First-principles data

crystal & space group & case & theory & remark & result \\
\hline
nitrogen vacancy (V_N) in the vicinity of the Al$_{2}$O$_{3}$/Al$_{0.25}$Ga$_{0.75}$N(0001) interface & - & Al$_{0.25}$Ga$_{0.75}$N side of interface 2, the N-face (000$\bar{1}$) of Al$_{0.25}$Ga$_{0.75}$N facing Al$_{2}$O$_{3}$, 6.1 Å in, 4 Ga neighbours & r2SCAN meta-GGA & one site in one model; a metastable level in HSE06; the same calculation in HSE06 missed its lab check & E$_{t}$ − E$_{v}$ (+2/+1), Al$_{0.25}$Ga$_{0.75}$N 0.43 eV; E$_{t}$ − E$_{v}$ (+1/0), Al$_{0.25}$Ga$_{0.75}$N 2.69 eV; E$_{t}$ − E$_{v}$ (0/-1), Al$_{0.25}$Ga$_{0.75}$N 2.78 eV \\
reaction Ru(C6H6)(tmm)* → Ru(tmm)* + C6H6* on Ru(0001) precovered with 10.1 H per nm² & - & 1.59 nm² cell, tmm: trimethylenemethane & harmonic transition-state theory on r2SCAN+rVV10//rev-vdW-DF2 & the same calculation in rev-vdW-DF2 missed its lab check on clean surfaces' barriers; the search may have missed a lower arrangement of the layer; DFT didn't follow the whole path; may be too fast, as any rise to the separated fragments isn't counted & decadic logarithm of the forward rate coefficient in s⁻¹ at 200 °C 1.6; decadic logarithm of the forward rate coefficient in s⁻¹ at 300 °C 3.5; decadic logarithm of the forward rate coefficient in s⁻¹ at 400 °C 4.9 \\
zinc-blende GaP & F$\bar{4}$3m & H interstitial adjacent to a P vacancy (H$_{i}$–V$_{P}$), charge -1, Cs symmetry, local vibrational mode: the 2nd highest of 3, a bend or wag of H across its bond to Ga & r2SCAN meta-GGA & - & mode frequency (harmonic) 605 cm-1; harmonic vibrational frequency (64-site supercell, single k-point) 635 cm-1; harmonic frequency with the defect's H replaced by D 452 cm-1 \\
4H-SiC & P6$_{3}$mc & H interstitial adjacent to vanadium on the Si site, 4H polytype, charge -2, spin 1, on the quasi-cubic site of Si, about Cs symmetry, nucleus: Si with 4 C at 1.84 to 1.96 Å and 1 H at 1.86 Å, 2.97 Å from the atom with the most spin & HSE06 hybrid DFT & the isotropic part lacks core polarization & ²⁹Si a$_{iso}$ -13.9 MHz; ²⁹Si anisotropic hyperfine parameter b (with A∥ = a + 2b) -0.67 MHz \\
reaction Ru(Me-amd)2(CO)2* → Ru(Me-amd)2(CO)* + CO* on Al-terminated RuAl(100) precovered with 22.3 Ru per nm² & - & 1.61 nm² cell, Me-amd: N,N'-dimethylacetamidinate & optB88-vdW//rev-vdW-DF2 & the same calculation in rev-vdW-DF2 missed its lab check on clean surfaces' barriers; an adsorbed state may be short-lived; the program warned about an electronic state; the search may have missed a lower arrangement of the layer & forward activation barrier from the adsorbed reactant 0.30 eV \\
vapor-phase ligand metathesis of BH$_{2}$CH$_{3}$ with SiH$_{4}$ giving BH$_{3}$ and SiH$_{3}$CH$_{3}$ & - & - & PBE0-D3(BJ)//ωB97X-D3(BJ) & not checked against measurements & molar reaction enthalpy Δ$_{r}$H at T = 298 K 17.6 kJ mol⁻¹ \\
reaction Co(EtCp)2* → Co(EtCp)* + (EtCp)* on Si-terminated CoSi2(111) precovered with 2.7 N(CH3)2 per nm² & - & surface cell area 1.49 nm² & optB88-vdW//rev-vdW-DF2 & the same calculation in rev-vdW-DF2 missed its lab check on clean surfaces' barriers & forward activation barrier from the adsorbed reactant 2.42 eV; apparent activation barrier, referenced to the gas-phase reactant 0.77 eV \\
amorphous phase of In-Ga-Zn-O with 3:1:1 cation stoichiometry & - & O atom (bonded to 3 In; 2.69 Å from the defect) at interstitial H (charge -1; as H on metal; nearest metals Zn at 1.9 Å, In at 1.9 Å, In at 2.1 Å, In at 3.1 Å and In at 3.2 Å) & LAK on r2SCAN geometries & such values missed their lab check; a learned potential made the glass; usually not the lowest form at this charge; includes a lasting rearrangement of the glass & electric quadrupole coupling constant C_Q of the O-17 nucleus 3.59 MHz \\
dimerized Ge(100)-(2×1) with one terminal Ge-H bond per dimer atom & - & etch step (*Ge)GeBr3 → *GeBr + GeBr2(g) (GeBr2 leaving; once the site has reacted with 2 HBr), 1.28 nm² surface cell & HSE06-D3(BJ)//r2SCAN+rVV10 & r2SCAN+rVV10 missed its lab check on desorption; may include the relief of strain in an etched pit & rxn energy (to sep. products) 1.29 eV \\
V_O in amorphous Sn-Zn-O (Sn:Zn = 1:2 at. ratio) & - & averaged over 5 sites with 1 Sn and 2 Zn around the O site & HSE06 hybrid DFT & a learned potential made the glass; not checked against measurements; the RPA puts such levels lower in energy; some of its traps are shallow in r2SCAN, and may ionise in a larger cell & transition level (2+/0) below E$_{c}$ 0.23 eV; E$_{c}$ − E(+2/0), both charge states taken after any downhill hop 0.09 eV; +2/0 transition level below the conduction band, with both charges kept at one site 0.23 eV \\
Si(100)-(2×1):H surface (one H per dimer atom) after substitution of Br for H at 5.1 sites/nm² & - & recoil ejection of SiBr from the surface, SiBr with 3 Si-Si bonds to the surface given 17.54 eV of translational energy straight out along the normal, its Si starting 2.08 Å under the highest atom, single run in a 1.18 nm² cell at 0 K & r2SCAN molecular dynamics & - & net spin moment inside the atomic spheres of the SiBr at 76.58 fs 0.24 μ_B; net spin moment inside the atomic spheres of the SiBr at 89.65 fs 0.26 μ_B; net spin moment inside the atomic spheres of the SiBr at 102.85 fs 0.26 μ_B \\
a shorted capacitor of tetragonal (P4mm) PbTiO3 (001) between Pt(001) electrodes & - & 17 cation planes thick, ending in PbO, fcc Pt strained to fit the film, abrupt single-domain model, with Ba in place of all the outermost cations at its top interface, polarized away from the top interface & TASK on r2SCAN+rVV10 geometries & not checked against measurements & top-contact Schottky barrier for electrons minus that of the stoichiometric contact 0.27 eV \\
Si–O bond-breaking reaction between the F⁻ ion and Si(OH)$_{3}$-OH under aqueous conditions & - & with 4 extra explicit water molecules and 1 M etchant, via an associative route & r2SCAN-D4/SMD//B3LYP-D4 & this method missed its lab check; the change with temperature is unreliable & log10(k$_{Eyring}$/s⁻¹) per bond at 80 °C with 1 mol/L etchant 2.7 \\
(101)-oriented alpha-cristobalite SiO$_{2}$ with 4.9 Q3 Si-OH surface sites per nm² & - & band of the Si-O stretch of OH bonded to Si (mixed with the bend of OH bonded to Si; motion of the slab's own bonds; 5 modes per cell) at the reacting site before the step O-H* + RuCp2 → O-Ru(C5H5)* + CpH, cell area 1.6 nm² & DFT (PBEsol) & such values missed their lab check in r2SCAN+rVV10 & intensity-weighted mean harmonic frequency 905 cm-1 \\
one Sn atom on substrate-free monolayer 1H-MoTe$_{2}$ with one vacant Mo site & - & at its final position after adsorption & r2SCAN+rVV10 & this method missed its lab check & distance from the sheet's mid-plane 3.18 Å \\
H interstitial near where pseudomorphic Al$_{0.25}$Ga$_{0.75}$As meets the (001) face of GaAs & - & 0.1 Å from interface 1 on the GaAs side, q = +1: bonded to 1 As and 1 Ga, q = -1: bonded to 1 Ga & r2SCAN meta-GGA & one site in one model; the same calculation in HSE06 missed its lab check & defect effective U parameter centered on charge state 0 -0.69 eV \\